Relaxed structures from a DFT study of the reaction Ta-O-H* + SiH3(NiPr2) → Ta-O-SiH3* + HNiPr2 (next cycle's ligand exchange; following O-H* + TaCl5 → O-TaCl4* + HCl and then O-TaCl4* + H2O → O-TaCl3(OH)* + HCl and then O-TaCl3(OH)* + H2O → O-TaCl2(OH)2* + HCl and then O-TaCl2(OH)2* + H2O → O-TaCl(OH)3* + HCl and then O-TaCl(OH)3* + H2O → O-Ta(OH)4* + HCl; the grafted Ta is bonded to one O and one OH of the surface) on α-cristobalite SiO2(101) with 4.9 single silanols per nm²

They can include metastable forms, forms that only their symmetry keeps from distorting, and reference structures, such as a clean host or a free molecule. Many lattices were held, and may come from another functional. Learned potentials proposed many of the starting structures, and made any amorphous part.

A slab (6 C, 36 H, 1 N, 68 O, 33 Si and 1 Ta atoms), relaxed in r2SCAN+rVV10 with the first 40 atoms held:
145
Lattice="12.8567 0 0 -2.0524 12.6918 0 0 0 27.5" pbc="T T F"
H 7.08 2.814 6
H 3.353 5.987 6
H -0.375 9.16 6
H 8.755 12.333 6
H 1.73 0.184 6.474
H 10.859 3.357 6.474
H 7.132 6.53 6.474
H 3.405 9.703 6.474
O 5.86 1.102 7.332
O 2.133 4.275 7.332
O 11.262 7.448 7.332
O 7.535 10.621 7.332
Si 6.589 2.542 7.355
Si 2.862 5.715 7.355
Si -0.866 8.888 7.355
Si 8.264 12.061 7.355
Si 2.254 0.295 7.843
O 9.267 0.518 7.773
Si 11.383 3.467 7.843
O 5.539 3.691 7.773
Si 7.656 6.64 7.843
O 1.812 6.864 7.773
Si 3.929 9.813 7.843
O 10.941 10.037 7.773
O 0 2.816 7.898
O 9.129 5.989 7.898
O 5.402 9.162 7.898
O 1.675 12.335 7.898
Si 5.232 0.017 8.345
O 2.383 1.84 8.29
Si 1.505 3.19 8.345
O 11.512 5.013 8.29
Si 10.634 6.363 8.345
O 7.785 8.186 8.29
Si 6.907 9.536 8.345
O 4.058 11.358 8.29
O 7.806 2.577 8.414
O 4.078 5.75 8.414
O 0.351 8.923 8.414
O 9.481 12.096 8.414
Si 9.109 1.722 8.856
O 10.409 2.68 8.864
Si 5.376 4.891 8.854
O 6.68 5.847 8.865
Si 1.649 8.063 8.853
O 2.953 9.018 8.866
Si 10.78 11.239 8.851
O -0.774 12.192 8.867
O 5.217 0.646 9.83
O 1.536 3.861 9.804
O 10.68 7.011 9.821
O 6.916 10.163 9.832
O 1.445 7.47 10.342
O 10.565 10.669 10.349
O 8.955 1.171 10.37
O 5.181 4.313 10.35
O 0.108 2.18 11.217
Si 0.866 3.614 11.241
O 9.152 5.381 11.196
Si 9.975 6.775 11.243
Si 4.581 0.459 11.306
O 5.411 8.583 11.302
Si 6.237 9.978 11.282
O 1.724 11.745 11.353
O -0.187 4.806 11.546
O 8.972 8.002 11.55
O 3.588 1.692 11.627
O 5.278 11.233 11.593
Si 9.425 1.422 11.904
Si 5.641 4.552 11.886
Si 1.905 7.704 11.878
Si 11.063 10.88 11.876
O 7.116 3.944 12.144
O 3.367 7.069 12.139
O -0.339 10.237 12.105
O 10.897 0.831 12.197
O 5.776 6.132 12.209
O 2.035 9.269 12.22
O 9.523 2.997 12.26
O -1.672 12.443 12.259
O 5.79 0.502 12.377
Si 12.463 1.163 12.383
O 2.015 3.684 12.366
Si 8.654 4.352 12.352
O 11.105 6.758 12.406
Si 4.904 7.479 12.378
O 7.41 9.955 12.403
Si 1.202 10.643 12.428
Si -0.407 5.904 12.714
Si 8.74 9.097 12.717
Si 3.317 2.803 12.787
O 0.835 6.932 12.828
O 9.998 10.11 12.839
Si 5.054 12.341 12.76
O 8.372 0.658 12.862
O 4.596 3.805 12.863
O -0.091 1.859 13.829
O 8.878 5.087 13.801
O 5.076 8.074 13.89
O 1.384 11.187 13.918
H 0.848 1.859 14.101
H 9.786 5.036 14.134
O -0.709 5.137 14.126
H 8.583 7.359 14.11
O 8.475 8.322 14.133
O 4.84 11.513 14.128
O 2.892 2.137 14.186
H -0.379 4.23 14.204
H 5.965 8.346 14.151
H 3.516 1.476 14.642
H 3.789 9.043 14.849
H -0.695 8.376 15.146
H -0.86 11.705 15.116
H 4.891 11.844 15.053
H 10.532 9.739 15.186
O 4.491 0.504 15.319
H 10.307 12.216 15.258
O 3.069 9.418 15.382
Ta 2.408 11.197 15.598
C -1.733 11.704 15.773
H 5.083 0.963 15.924
H 11.079 6.295 15.954
H 9.943 7.652 15.996
H 0.702 6.68 16.109
C 10.68 10.293 16.115
C -0.809 8.169 16.218
H 8.591 10.695 16.253
C 10.858 7.251 16.432
H -0.13 10.107 16.642
O 4.072 11.736 16.611
C 0.481 7.553 16.728
H 1.326 8.24 16.653
H -1.484 12.278 16.67
N -1.044 9.547 16.824
O 1.15 10.91 16.82
C 9.375 10.285 16.894
H 4.467 11.034 17.136
H 9.066 9.283 17.192
H 10.691 7.062 17.497
H 0.381 7.208 17.762
H 9.431 10.92 17.784
Si -1.031 9.678 18.64
H -1.237 11.104 18.939
H 0.275 9.203 19.116
H 10.733 8.858 19.198

A slab (6 C, 36 H, 1 N, 68 O, 33 Si and 1 Ta atoms), relaxed in r2SCAN+rVV10 with the first 40 atoms held:
145
Lattice="12.8567 0 0 -2.0524 12.6918 0 0 0 27.5" pbc="T T F"
H 7.08 2.814 6
H 3.353 5.987 6
H -0.375 9.16 6
H 8.755 12.333 6
H 1.73 0.184 6.474
H 10.859 3.357 6.474
H 7.132 6.53 6.474
H 3.405 9.703 6.474
O 5.86 1.102 7.332
O 2.133 4.275 7.332
O 11.262 7.448 7.332
O 7.535 10.621 7.332
Si 6.589 2.542 7.355
Si 2.862 5.715 7.355
Si -0.866 8.888 7.355
Si 8.264 12.061 7.355
Si 2.254 0.295 7.843
O 9.267 0.518 7.773
Si 11.383 3.467 7.843
O 5.539 3.691 7.773
Si 7.656 6.64 7.843
O 1.812 6.864 7.773
Si 3.929 9.813 7.843
O 10.941 10.037 7.773
O 0 2.816 7.898
O 9.129 5.989 7.898
O 5.402 9.162 7.898
O 1.675 12.335 7.898
Si 5.232 0.017 8.345
O 2.383 1.84 8.29
Si 1.505 3.19 8.345
O 11.512 5.013 8.29
Si 10.634 6.363 8.345
O 7.785 8.186 8.29
Si 6.907 9.536 8.345
O 4.058 11.358 8.29
O 7.806 2.577 8.414
O 4.078 5.75 8.414
O 0.351 8.923 8.414
O 9.481 12.096 8.414
Si 9.108 1.722 8.855
O 10.409 2.679 8.864
Si 5.377 4.891 8.853
O 6.679 5.849 8.864
Si 1.65 8.063 8.853
O 2.953 9.02 8.866
Si 10.782 11.238 8.853
O -0.774 12.195 8.866
O 5.205 0.653 9.825
O 1.538 3.864 9.803
O 10.668 7.017 9.818
O 6.902 10.172 9.831
O 5.189 4.304 10.347
O 1.458 7.467 10.344
O 8.946 1.17 10.369
O 10.596 10.662 10.353
O 0.087 2.202 11.211
Si 0.853 3.63 11.236
O 9.141 5.397 11.206
Si 9.962 6.793 11.242
Si 4.562 0.481 11.296
O 5.397 8.595 11.301
Si 6.225 9.988 11.284
O 1.715 11.763 11.372
O -0.195 4.829 11.527
O 3.569 1.714 11.611
O 8.963 8.023 11.55
O 5.255 11.236 11.607
Si 9.42 1.429 11.9
Si 5.642 4.554 11.882
Si 1.904 7.707 11.884
Si 11.065 10.895 11.887
O 10.888 0.835 12.194
O 7.115 3.951 12.162
O 5.777 6.137 12.186
O 3.368 7.086 12.171
O 2.027 9.275 12.214
O -0.337 10.27 12.18
O -1.676 12.466 12.237
O 9.518 3.004 12.251
O 5.782 0.541 12.354
Si 12.452 1.179 12.377
O 1.996 3.696 12.369
Si 8.655 4.362 12.363
O 11.101 6.788 12.395
Si 4.912 7.483 12.38
O 7.4 9.977 12.4
Si 1.218 10.657 12.455
Si -0.423 5.917 12.705
Si 8.73 9.117 12.72
Si 5.035 12.375 12.741
Si 3.304 2.821 12.779
O 0.83 6.933 12.827
O 9.989 10.129 12.836
O 8.369 0.663 12.863
O 4.585 3.819 12.855
O -0.107 1.876 13.821
O 8.896 5.084 13.812
O 5.137 8.066 13.891
O 1.473 11.182 13.946
H 0.826 1.867 14.109
H 9.806 5.029 14.143
O -0.761 5.137 14.1
O 8.437 8.348 14.132
O 4.75 11.605 14.146
O 2.893 2.14 14.176
H -0.418 4.238 14.197
H 8.662 7.407 14.169
H 6.053 8.223 14.162
H 3.53 1.5 14.627
H -1.06 11.734 14.794
H -1.008 8.118 14.899
H 3.942 9.047 14.853
H 5.053 11.915 15.022
O 4.57 0.545 15.307
H 10.307 9.801 15.334
O 3.238 9.486 15.36
H 10.227 12.266 15.408
H -0.119 9.968 15.647
Ta 2.584 11.251 15.582
C -1.71 11.741 15.674
H 0.537 6.462 15.818
H 1.353 8.031 15.811
H 5.142 1.036 15.907
C -0.82 8.107 15.983
C 10.815 10.334 16.145
H 10.964 6.312 16.319
C 0.529 7.463 16.252
H 9.923 7.738 16.375
N -0.743 9.579 16.356
H -1.208 12.312 16.461
C 10.905 7.351 16.653
O 4.166 11.807 16.666
O 1.312 10.93 16.821
H 8.954 10.808 17.054
H 0.706 7.369 17.327
H 4.523 11.152 17.273
C 9.907 10.373 17.365
H 11.002 7.366 17.739
H 9.71 9.39 17.787
Si 0.201 10.01 18.019
H 10.324 11.005 18.151
H 1.44 9.362 18.528
H -0.23 11.304 18.598
H -0.774 9.099 18.74

A slab (6 C, 36 H, 1 N, 68 O, 33 Si and 1 Ta atoms), relaxed in r2SCAN+rVV10 with the first 40 atoms held:
145
Lattice="12.8567 0 0 -2.0524 12.6918 0 0 0 27.5" pbc="T T F"
H 7.08 2.814 6
H 3.353 5.987 6
H -0.375 9.16 6
H 8.755 12.333 6
H 1.73 0.184 6.474
H 10.859 3.357 6.474
H 7.132 6.53 6.474
H 3.405 9.703 6.474
O 5.86 1.102 7.332
O 2.133 4.275 7.332
O 11.262 7.448 7.332
O 7.535 10.621 7.332
Si 6.589 2.542 7.355
Si 2.862 5.715 7.355
Si -0.866 8.888 7.355
Si 8.264 12.061 7.355
Si 2.254 0.295 7.843
O 9.267 0.518 7.773
Si 11.383 3.467 7.843
O 5.539 3.691 7.773
Si 7.656 6.64 7.843
O 1.812 6.864 7.773
Si 3.929 9.813 7.843
O 10.941 10.037 7.773
O 0 2.816 7.898
O 9.129 5.989 7.898
O 5.402 9.162 7.898
O 1.675 12.335 7.898
Si 5.232 0.017 8.345
O 2.383 1.84 8.29
Si 1.505 3.19 8.345
O 11.512 5.013 8.29
Si 10.634 6.363 8.345
O 7.785 8.186 8.29
Si 6.907 9.536 8.345
O 4.058 11.358 8.29
O 7.806 2.577 8.414
O 4.078 5.75 8.414
O 0.351 8.923 8.414
O 9.481 12.096 8.414
Si 9.108 1.721 8.852
O 10.408 2.678 8.865
Si 5.378 4.89 8.852
O 6.678 5.85 8.864
Si 1.652 8.063 8.853
O 2.953 9.022 8.866
Si 10.784 11.238 8.858
O -0.773 12.196 8.865
O 5.203 0.662 9.82
O 1.535 3.861 9.806
O 10.652 7.014 9.82
O 6.892 10.182 9.826
O 5.195 4.296 10.343
O 1.468 7.467 10.343
O 8.939 1.152 10.36
O 10.617 10.672 10.366
O 0.071 2.204 11.203
Si 0.84 3.632 11.236
O 9.122 5.418 11.237
Si 4.54 0.487 11.28
Si 9.953 6.808 11.254
O 5.404 8.599 11.308
Si 6.219 9.998 11.278
O 1.707 11.762 11.348
O -0.204 4.832 11.529
O 3.547 1.715 11.6
O 8.968 8.051 11.56
O 5.227 11.234 11.6
Si 9.417 1.423 11.886
Si 5.646 4.549 11.879
Si 1.907 7.704 11.886
Si 11.07 10.908 11.908
O 10.879 0.823 12.187
O 9.516 2.997 12.215
O 7.113 3.942 12.174
O 5.779 6.133 12.174
O 3.376 7.098 12.183
O 2.024 9.276 12.213
O -0.33 10.297 12.227
O 5.757 0.55 12.345
O -1.675 12.482 12.254
Si 12.439 1.188 12.376
O 1.981 3.688 12.375
Si 8.656 4.355 12.378
O 11.101 6.799 12.396
Si 4.924 7.481 12.383
O 7.397 10.024 12.385
Si 1.233 10.665 12.452
Si -0.43 5.921 12.71
Si 8.715 9.151 12.723
Si 5.015 12.392 12.71
Si 3.297 2.823 12.771
O 4.579 3.818 12.845
O 0.837 6.922 12.817
O 9.987 10.143 12.846
O 8.357 0.659 12.852
O -0.137 1.909 13.811
O 8.91 5.017 13.845
O 5.177 8.055 13.896
O 1.58 11.22 13.921
H 0.784 1.872 14.127
O -0.775 5.142 14.101
O 8.317 8.398 14.116
O 2.913 2.137 14.176
H -0.413 4.252 14.212
H 9.829 4.99 14.155
H 6.108 8.156 14.156
O 4.706 11.663 14.151
H 8.78 7.58 14.34
H 3.563 1.524 14.624
H 11.138 8.486 14.863
H 4.021 8.999 14.857
H 10.855 12.017 14.852
H 5.193 11.919 14.952
H 0.731 8.641 15.23
O 4.653 0.557 15.333
O 3.341 9.514 15.334
Ta 2.701 11.269 15.526
H 0.166 7.002 15.559
H 9.538 10.07 15.627
H -0.701 10.429 15.82
C 10.402 12.013 15.846
H 9.456 12.558 15.785
H 5.247 1.054 15.905
C 0.106 8.038 15.896
C -1.335 8.523 15.904
C 10.195 10.591 16.342
H 10.736 6.577 16.377
N -1.357 9.907 16.395
H -1.794 12.563 16.525
C 10.648 7.604 16.746
H 9.593 7.89 16.707
O 4.216 11.785 16.702
O 1.413 10.972 16.837
H 0.529 8.099 16.902
H 4.617 11.091 17.234
H 8.533 11.074 17.645
C 9.516 10.597 17.709
H 10.969 7.621 17.792
H 9.38 9.589 18.101
Si 0.839 10.973 18.388
H 10.122 11.156 18.427
H -0.321 11.878 18.504
H 0.513 9.607 18.838
H 1.952 11.505 19.218

A slab (6 C, 36 H, 1 N, 68 O, 33 Si and 1 Ta atoms), relaxed in r2SCAN+rVV10 with the first 40 atoms held:
145
Lattice="12.8567 0 0 -2.0524 12.6918 0 0 0 27.5" pbc="T T F"
H 7.08 2.814 6
H 3.353 5.987 6
H -0.375 9.16 6
H 8.755 12.333 6
H 1.73 0.184 6.474
H 10.859 3.357 6.474
H 7.132 6.53 6.474
H 3.405 9.703 6.474
O 5.86 1.102 7.332
O 2.133 4.275 7.332
O 11.262 7.448 7.332
O 7.535 10.621 7.332
Si 6.589 2.542 7.355
Si 2.862 5.715 7.355
Si -0.866 8.888 7.355
Si 8.264 12.061 7.355
Si 2.254 0.295 7.843
O 9.267 0.518 7.773
Si 11.383 3.467 7.843
O 5.539 3.691 7.773
Si 7.656 6.64 7.843
O 1.812 6.864 7.773
Si 3.929 9.813 7.843
O 10.941 10.037 7.773
O 0 2.816 7.898
O 9.129 5.989 7.898
O 5.402 9.162 7.898
O 1.675 12.335 7.898
Si 5.232 0.017 8.345
O 2.383 1.84 8.29
Si 1.505 3.19 8.345
O 11.512 5.013 8.29
Si 10.634 6.363 8.345
O 7.785 8.186 8.29
Si 6.907 9.536 8.345
O 4.058 11.358 8.29
O 7.806 2.577 8.414
O 4.078 5.75 8.414
O 0.351 8.923 8.414
O 9.481 12.096 8.414
Si 9.108 1.721 8.855
O 10.408 2.678 8.865
Si 5.377 4.891 8.853
O 6.679 5.849 8.865
Si 1.65 8.063 8.852
O 2.954 9.019 8.867
Si 10.782 11.238 8.854
O -0.774 12.194 8.866
O 5.215 0.66 9.822
O 1.54 3.861 9.804
O 10.668 7.012 9.82
O 6.902 10.168 9.834
O 5.19 4.307 10.348
O 1.451 7.464 10.338
O 8.941 1.165 10.368
O 10.59 10.665 10.354
O 0.095 2.177 11.196
Si 0.856 3.61 11.234
O 9.153 5.378 11.209
Si 9.972 6.776 11.248
Si 4.567 0.456 11.287
O 5.424 8.565 11.302
Si 6.239 9.967 11.29
O 1.737 11.726 11.318
O -0.201 4.797 11.535
O 3.562 1.674 11.62
O 8.971 8.002 11.563
O 5.254 11.199 11.63
Si 9.418 1.411 11.9
Si 5.647 4.537 11.886
Si 1.906 7.683 11.877
Si 11.071 10.887 11.887
O 3.375 7.065 12.14
O -0.326 10.262 12.149
O 10.889 0.815 12.18
O 7.121 3.935 12.155
O 5.781 6.116 12.217
O 2.03 9.25 12.223
O 9.52 2.983 12.261
O -1.67 12.455 12.25
O 5.779 0.511 12.355
Si 12.452 1.166 12.367
O 2.002 3.668 12.366
Si 8.661 4.345 12.365
O 11.113 6.766 12.397
Si 4.913 7.465 12.379
O 7.414 9.96 12.406
Si 1.228 10.641 12.418
Si -0.417 5.888 12.713
Si 8.745 9.101 12.731
Si 3.307 2.792 12.779
O 4.592 3.786 12.849
O 0.848 6.89 12.815
O 10.002 10.115 12.839
Si 5.033 12.349 12.751
O 8.369 0.637 12.862
O -0.121 1.883 13.806
O 8.897 5.066 13.815
O 5.099 8.065 13.891
O 1.504 11.222 13.887
H 0.805 1.857 14.111
H 9.807 5.02 14.146
O -0.752 5.107 14.108
O 8.458 8.336 14.146
O 2.899 2.127 14.185
H -0.43 4.196 14.183
H 8.654 7.388 14.167
H 6.007 8.243 14.172
O 4.744 11.592 14.167
H 3.529 1.489 14.64
H -0.826 8.379 14.728
H 3.864 9.015 14.84
H 5.028 11.934 15.032
H 10.354 12.171 15.021
H -0.812 11.645 15.059
O 4.552 0.511 15.35
O 3.154 9.458 15.338
H 10.599 9.703 15.351
H 0.065 7.064 15.49
H 0.75 8.684 15.49
C -0.182 8.123 15.577
Ta 2.497 11.215 15.569
C -1.724 11.741 15.654
H 5.12 0.975 15.974
H 8.564 10.822 16.032
C 10.667 10.397 16.192
H 10.021 7.692 16.253
H -1.528 12.449 16.466
O 4.048 11.712 16.719
C 9.274 10.516 16.805
O 1.154 10.916 16.772
H 11.042 6.424 16.938
C -0.878 8.362 16.908
H 0.194 10.471 16.859
C 10.747 7.472 17.041
N -1.168 9.818 17.128
H 8.925 9.571 17.225
H 4.444 10.991 17.218
H 9.247 11.279 17.592
H -0.169 8.091 17.703
H 10.252 7.593 18.008
Si -1.269 10.274 18.828
H -1.399 11.744 18.911
H -0.005 9.824 19.449
H 10.45 9.648 19.548

A slab (6 C, 36 H, 1 N, 68 O, 33 Si and 1 Ta atoms), relaxed in r2SCAN+rVV10 with the first 40 atoms held:
145
Lattice="12.8567 0 0 -2.0524 12.6918 0 0 0 27.5" pbc="T T F"
H 7.08 2.814 6
H 3.353 5.987 6
H -0.375 9.16 6
H 8.755 12.333 6
H 1.73 0.184 6.474
H 10.859 3.357 6.474
H 7.132 6.53 6.474
H 3.405 9.703 6.474
O 5.86 1.102 7.332
O 2.133 4.275 7.332
O 11.262 7.448 7.332
O 7.535 10.621 7.332
Si 6.589 2.542 7.355
Si 2.862 5.715 7.355
Si -0.866 8.888 7.355
Si 8.264 12.061 7.355
Si 2.254 0.295 7.843
O 9.267 0.518 7.773
Si 11.383 3.467 7.843
O 5.539 3.691 7.773
Si 7.656 6.64 7.843
O 1.812 6.864 7.773
Si 3.929 9.813 7.843
O 10.941 10.037 7.773
O 0 2.816 7.898
O 9.129 5.989 7.898
O 5.402 9.162 7.898
O 1.675 12.335 7.898
Si 5.232 0.017 8.345
O 2.383 1.84 8.29
Si 1.505 3.19 8.345
O 11.512 5.013 8.29
Si 10.634 6.363 8.345
O 7.785 8.186 8.29
Si 6.907 9.536 8.345
O 4.058 11.358 8.29
O 7.806 2.577 8.414
O 4.078 5.75 8.414
O 0.351 8.923 8.414
O 9.481 12.096 8.414
Si 10.779 11.239 8.849
Si 9.109 1.722 8.855
O 10.408 2.68 8.863
Si 5.376 4.891 8.854
O 6.68 5.848 8.864
Si 1.649 8.063 8.851
O 2.954 9.017 8.865
O -0.774 12.192 8.866
O 5.22 0.644 9.831
O 1.535 3.86 9.804
O 10.679 7.011 9.82
O 6.918 10.159 9.835
O 1.44 7.469 10.339
O 10.562 10.662 10.343
O 8.954 1.169 10.368
O 5.182 4.314 10.35
O 0.103 2.181 11.216
Si 0.865 3.612 11.241
O 9.156 5.375 11.193
Si 9.974 6.771 11.241
Si 4.58 0.452 11.303
O 5.408 8.574 11.294
Si 6.237 9.968 11.283
O 1.72 11.739 11.34
O -0.187 4.806 11.549
O 8.968 7.995 11.55
O 3.588 1.686 11.624
O 5.28 11.223 11.596
Si 9.423 1.416 11.903
Si 5.641 4.55 11.887
Si 1.902 7.703 11.874
Si 11.061 10.876 11.868
O 7.117 3.945 12.143
O 3.362 7.062 12.128
O -0.343 10.228 12.093
O 10.895 0.824 12.193
O 5.773 6.13 12.216
O 2.036 9.268 12.215
O -1.67 12.44 12.244
O 9.523 2.992 12.26
O 5.785 0.486 12.381
Si 12.462 1.157 12.379
O 2.015 3.677 12.364
Si 8.657 4.348 12.351
O 11.104 6.757 12.404
Si 4.896 7.476 12.373
O 7.401 9.932 12.413
Si 1.197 10.64 12.418
Si -0.409 5.905 12.715
Si 8.743 9.088 12.72
Si 3.317 2.797 12.785
O 0.834 6.933 12.826
O 9.992 10.113 12.831
Si 5.053 12.331 12.762
O 8.369 0.653 12.859
O 4.596 3.8 12.86
O -0.091 1.844 13.828
O 8.883 5.085 13.799
O 5.051 8.08 13.884
O 1.371 11.194 13.906
H 0.847 1.841 14.103
H 9.792 5.039 14.133
O -0.713 5.143 14.129
H 8.589 7.351 14.114
O 8.51 8.316 14.142
H 5.925 8.405 14.137
O 4.845 11.501 14.131
O 2.895 2.13 14.185
H -0.368 4.244 14.219
H 3.515 1.469 14.643
H 3.741 9.018 14.839
H -0.908 11.638 15.109
H 4.881 11.834 15.055
H -0.698 8.302 15.214
H 10.517 9.644 15.201
H 10.247 12.115 15.211
O 4.482 0.488 15.33
O 3.021 9.4 15.366
Ta 2.374 11.182 15.597
C -1.792 11.633 15.751
H 5.073 0.939 15.941
H 11.109 6.223 16.068
H 9.949 7.558 16.07
C 10.644 10.222 16.119
H 0.72 6.654 16.229
H 8.545 10.575 16.217
C -0.814 8.12 16.291
C 10.869 7.187 16.522
O 4.035 11.696 16.623
H -1.571 12.234 16.638
H 1.319 8.241 16.719
H -0.168 10.078 16.668
C 0.486 7.543 16.82
O 1.104 10.895 16.809
N -1.076 9.511 16.858
C 9.329 10.207 16.882
H 4.424 10.985 17.141
H 9.04 9.206 17.207
H 10.698 7.022 17.59
H 9.357 10.87 17.752
H 0.395 7.23 17.864
Si -1.09 9.688 18.671
H -1.322 11.118 18.931
H 10.679 8.865 19.237
H 0.217 9.246 19.175

A slab (6 C, 36 H, 1 N, 68 O, 33 Si and 1 Ta atoms), relaxed in r2SCAN+rVV10 with the first 40 atoms held:
145
Lattice="12.8567 0 0 -2.0524 12.6918 0 0 0 27.5" pbc="T T F"
H 7.08 2.814 6
H 3.353 5.987 6
H -0.375 9.16 6
H 8.755 12.333 6
H 1.73 0.184 6.474
H 10.859 3.357 6.474
H 7.132 6.53 6.474
H 3.405 9.703 6.474
O 5.86 1.102 7.332
O 2.133 4.275 7.332
O 11.262 7.448 7.332
O 7.535 10.621 7.332
Si 6.589 2.542 7.355
Si 2.862 5.715 7.355
Si -0.866 8.888 7.355
Si 8.264 12.061 7.355
Si 2.254 0.295 7.843
O 9.267 0.518 7.773
Si 11.383 3.467 7.843
O 5.539 3.691 7.773
Si 7.656 6.64 7.843
O 1.812 6.864 7.773
Si 3.929 9.813 7.843
O 10.941 10.037 7.773
O 0 2.816 7.898
O 9.129 5.989 7.898
O 5.402 9.162 7.898
O 1.675 12.335 7.898
Si 5.232 0.017 8.345
O 2.383 1.84 8.29
Si 1.505 3.19 8.345
O 11.512 5.013 8.29
Si 10.634 6.363 8.345
O 7.785 8.186 8.29
Si 6.907 9.536 8.345
O 4.058 11.358 8.29
O 7.806 2.577 8.414
O 4.078 5.75 8.414
O 0.351 8.923 8.414
O 9.481 12.096 8.414
Si 9.109 1.721 8.855
O 10.408 2.679 8.864
Si 5.377 4.891 8.852
O 6.679 5.849 8.864
Si 1.651 8.064 8.852
O 2.953 9.021 8.866
Si 10.782 11.236 8.856
O -0.775 12.195 8.866
O 5.213 0.674 9.816
O 1.522 3.849 9.813
O 10.668 7.015 9.819
O 6.895 10.186 9.822
O 5.189 4.305 10.347
O 1.467 7.464 10.341
O 8.952 1.163 10.368
O 10.598 10.649 10.353
O 9.143 5.406 11.221
Si 9.961 6.803 11.245
Si 4.55 0.494 11.275
O 0.069 2.216 11.266
Si 0.849 3.637 11.256
O 5.42 8.604 11.311
Si 6.227 10.008 11.276
O 1.696 11.779 11.309
O 8.958 8.033 11.542
O 3.56 1.727 11.6
O -0.179 4.853 11.552
O 5.238 11.243 11.594
Si 9.417 1.425 11.902
Si 5.647 4.558 11.881
Si 1.919 7.729 11.875
Si 11.071 10.879 11.889
O 10.878 0.824 12.216
O 9.52 3.001 12.241
O 7.118 3.952 12.159
O 5.781 6.141 12.184
O 3.379 7.105 12.174
O 2.053 9.303 12.172
O -0.321 10.272 12.17
O -1.683 12.453 12.224
O 5.757 0.539 12.349
Si 12.444 1.16 12.406
O 1.999 3.702 12.385
Si 8.659 4.359 12.366
O 11.101 6.806 12.399
Si 4.926 7.492 12.386
O 7.419 10.037 12.371
Si 1.233 10.677 12.411
Si -0.412 5.957 12.715
Si 8.715 9.134 12.706
Si 5.017 12.381 12.727
Si 3.31 2.825 12.779
O 0.838 6.978 12.826
O 10.007 10.1 12.845
O 8.348 0.67 12.857
O 4.591 3.823 12.855
O 8.898 5.059 13.826
O -0.106 1.794 13.875
O 5.16 8.07 13.898
O 1.546 11.239 13.878
H 0.833 1.801 14.138
O -0.736 5.208 14.13
O 8.312 8.359 14.088
O 4.731 11.611 14.137
O 2.919 2.137 14.18
H 9.807 5.002 14.155
H 8.633 7.452 14.19
H 6.084 8.223 14.151
H -0.316 4.353 14.288
H 3.568 1.512 14.629
H 3.937 9.032 14.846
H -1.101 11.42 14.93
H 5.081 11.911 14.995
H -0.738 8.962 15.143
O 4.618 0.554 15.321
O 3.223 9.484 15.331
H 10.859 6.913 15.507
Ta 2.585 11.255 15.535
H 9.587 10.833 15.847
H 5.203 1.025 15.923
H 0.463 6.951 15.889
H 9.844 8.289 15.986
C 10.748 7.727 16.228
C -0.867 8.608 16.177
Si 10.995 11.17 16.17
H 1.29 8.406 16.453
C 0.379 7.815 16.554
O 4.152 11.757 16.673
O 1.283 10.969 16.779
H 0.34 10.464 16.914
N -1.004 9.859 17.002
H -1.829 12.355 17.054
H 10.626 7.27 17.214
H 4.534 11.04 17.188
H 0.314 7.433 17.577
H 9.41 9.21 18.129
C -1.323 9.62 18.448
H -1.062 8.576 18.645
H 9.759 10.857 18.683
C 10.054 9.806 18.777
H -0.626 11.556 19.134
H 0.607 10.295 19.183
C -0.453 10.496 19.34
H 9.865 9.51 19.812
H -0.695 10.313 20.39
